DFT results

DFT (PBEsol) run on monoclinic Sr₃Cu₂In₄ in C2/m (remark: without LO-TO splitting) finished: maximum zone-center phonon frequency (no LO-TO splitting) = 152 cm^-1
optB88-vdW run on HfSTe in P21/m, neutral S interstitial, 24-atom cell, from the pure elements finished: energy of formation = 0.92 eV
DFT (r2SCAN) run on tetragonal Ta₂NbRu₃ in P4/mmm, (110) slab, 6.4 Å thick finished: WF = 4.55 eV
DFT (PBEsol) run on tetragonal La₂IrRh₃Ga₄ in P4̄m2, neutral rhodium vacancy (V_Rh) (site 3 of 3), supercell of 30 atoms finished: DOS near EF (about ±0.4 eV) = 0.551 states/eV per atom
DFT (LDA) run on SnPt3Se8 in P-3m1, As substituting for Se (site 1 of 4), 1 in 32 finished: DOS near EF (about ±0.4 eV) = 0.195 states/eV per atom
HISS run on Hf2Zr6CN7 in P-1, Nb substituting for Zr (site 3 of 3), 1 in 12 finished: DOS near EF (about ±0.4 eV) = 0.236 states/eV per atom
GAM run on BaSrPt in F-43m, Cu substituting for Pt, 1 in 8 (remark: doubtful) finished: net μ_spin per cell = 0.184 Bohr magnetons, maximum local spin moment = 0.002 Bohr magnetons
r2SCAN+rVV10 run on tetragonal Ti₂Nb₂CN₃ in P4mm, (110) slab, 8.7 Å thick finished: DOS near EF (about ±0.2 eV) = 0.407 states/eV per atom
DFT (r2SCAN) run on monoclinic Fe₆CoPtNi₄ in Cm, neutral iron vacancy (V_Fe) (site 3 of 6), supercell of 36 atoms finished: DOS near EF (about ±0.4 eV) = 0.698 states/eV per atom, spin polarisation in the vicinity of the Fermi level = -61.15 %, net μ_spin per cell = 64.35 Bohr magnetons, maximum local spin moment = 3.146 Bohr magnetons
SG4 run on orthorhombic NiAu₄Cu₃Sn₄ in Pmmm, neutral tin self-interstitial (Snᵢ), 24-atom supercell, referenced to the pure elements (remark: doubtful: it includes the strain energy of another functional's geometry) finished: energy of formation = 1.65 eV
r2SCAN+rVV10 run on tetragonal Sc₃PdNi₂ in P4/mmm, (110) slab, 6.7 Å thick finished: WF = 3.71 eV
DFT (r2SCAN) run on monoclinic CaFeSbO₅ in C2/c, neutral iron vacancy (V_Fe), supercell of 32 atoms finished: net μ_spin per cell = 6 Bohr magnetons, maximum local spin moment = 3.797 Bohr magnetons
r2SCAN+SOC run on HfTaSi2C4 in P3m1 (remark: doubtful: it includes the strain energy of another functional's geometry) finished: formation energy from the elements = -0.15 eV per atom
DFT (LDA) run on tetragonal ScCo₂NiC in P4/mmm, neutral nickel vacancy (V_Ni), supercell of 30 atoms finished: DOS near EF (about ±0.4 eV) = 0.619 states/eV per atom
hybrid DFT (HSE06) run on monoclinic Mg₆Sn₅Bi in C2/m, neutral tin self-interstitial (Snᵢ), supercell of 24 atoms finished: DOS near EF (about ±0.4 eV) = 0.347 states/eV per atom
r2SCAN+D3(BJ)-ATM run on rhombohedral MgCd₅S₂Se₄ in R3, zinc substituting for cadmium (Zn_Cd) (next to 1 S and 3 Se), 1 out of 10 finished: theoretical widest band gap in the vicinity of the Fermi level = 1.667 eV, theoretical ε(lowest unoccupied) − ε(highest occupied) = 1.667 eV
r2SCAN+rVV10 run on orthorhombic TaPt in Pmma, (001) slab, 10.0 Å thick finished: WF = 4.20 eV
DFT (r2SCAN) run on tetragonal VCuGa₂ in P4/mmm, neutral vanadium-on-gallium antisite defect, supercell of 32 atoms finished: DOS near EF (about ±0.4 eV) = 0.405 states/eV per atom
rev-vdW-DF2 run on trigonal Ce₂N₂Se in P3̄m1, (112̄0) slab, 3.9 Å thick (remark: doubtful: it includes the strain energy of another functional's geometry) finished: surface energy per unit area = 1.15 J/m²
r2SCAN+D3(BJ) run on monoclinic Y₂I₃ in C2/m, titanium substituting for yttrium (Ti_Y) (9-fold site), 1 out of 12 finished: ΔE_sub = 1.59 eV
hybrid DFT (HSE06) run on tetragonal LaRh₄Ge₂ in P4₂/mnm, (001) slab, 9.7 Å thick finished: WF = 4.02 eV
DFT (r2SCAN) run on tetragonal Rh₂PdSi₂ in P4/mbm, neutral palladium vacancy (V_Pd), 30-atom supercell, referenced to the pure elements (remark: doubtful: it includes the strain energy of another functional's geometry) finished: energy of formation = 1.09 eV
DFT (r2SCAN) run on orthorhombic Ca₅MgGa₂ in Fmmm, neutral magnesium vacancy (V_Mg), supercell of 32 atoms finished: mean radial shift ⟨Δr⟩ of the defect's first neighbours (negative if inward) = 0.008 angstrom, maximum atomic displacement in the host lattice = 0.122 angstrom
MVS run on orthorhombic Zr₂AuC in Cmcm, (001) slab, 9.3 Å thick finished: DOS near EF (about ±0.2 eV) = 0.717 states/eV per atom